{"compound": "SrHI₃O₉", "space_group": "No. 14", "method": "r²SCAN+D4", "mean atomic volume [Å3/atom]": 15}
{"compound": "Li₂Mo₂O₅(SeO₃)₂", "space_group": "No. 31", "method": "PBEsol", "mean atomic volume [Å3/atom]": 13}